DFT results

crystal  symmetry  case  functional  remark  result  experimental value
NbO5V  Pm, no. 6  (001) in-plane biaxial strain of +0.8%  PBEsol  -  maximum first-shell bond length around niobium 2.103 angstrom; lattice strain perpendicular to the (001) planes -0.159 %  -
TiMo2ReS8  P3m1  +2% biaxial strain in the (0001) plane  PBE+D3(BJ)  -  net magnetic moment μ 0.05 Bohr magnetons per atom  -
S7SeW4  P3m1, no. 156  uniaxial strain ε = +2.4% along [1-100]  PBE+D3(BJ)  -  volume 18.0 Å³ per atom  -
GaBi (gallium bismide)  F-43m, no. 216  with the lattice vectors of GaSb  LDA  -  mean NN distance 2.624 angstrom; Bi-site bond length averaged over the 4 nearest neighbours 2.624 angstrom  -
O6Sb2W  Aea2, no. 41  -  LDA  -  a 5.290 angstrom; lattice parameter b 16.57 angstrom; length of lattice vector c 5.368 angstrom; density 7.388 g/cc; mean NN distance 1.925 angstrom  O6Sb2W (tungstibite, P21212): density = 6.9 g/cm³ (single crystal)
BaSe (barium monoselenide)  Fm-3m, no. 225  with the lattice vectors of BaTe  HSE06@PBE  -  theoretical E_g 3.02 eV  unstrained BaSe (cubic): band gap = 3.6 eV (70 K, direct)
Ge2Si5Sn3  R3m, no. 160  under an applied pressure of 6 GPa  LDA  -  volume 21.9 Å³ per atom  -
ZrO2  P42/nmc  at 4 GPa  PBE  -  static dielectric constant ε_0 58.3  ZrO2 (tetragonal, P42/nmc) at ambient pressure: static permittivity = 26 (ceramic, 298 K, at 100 kHz)
Al3NSb2  P3m1, no. 156  -  PBE  -  electronic density of states near the Fermi level (within about 0.2 eV) 0.237 states/eV per atom  -
CSi9  Cm, no. 8  -  PET-OMAD-S (machine-learned potential)  without LO-TO splitting  highest phonon wavenumber at q = 0 (without LO–TO splitting) 715 1/cm  -
α-NaAlO2  R-3m  -0.5% uniaxial strain along [1-100]  PBEsol  doubtful  hole effective mass m_h* harmonically averaged over directions 1.049 m0  -
zinc-blende GaAs  F-43m  -1% biaxial strain in the (110) plane  GFN1-xTB (tight binding)  -  E_strained − E_unstrained 1.567 meV/atom; average of the two in-plane principal stresses (tension taken as positive) -1.061 GPa  -